[rev-vdW-DF2] adsorbed N2O → adsorbed N2 + adsorbed O on Rh(111) bearing 2.5 Me-amd ligands per nm², 1.57 nm² cell, Me-amd: N,N'-dimethylacetamidinate (remark: this method missed its lab check on clean surfaces' barriers): forward activation barrier from the adsorbed reactant = 0.04 eV, reverse barrier referenced to the products adsorbed separately = 2.39 eV, transition-state energy relative to the gas-phase reactant = -0.85 eV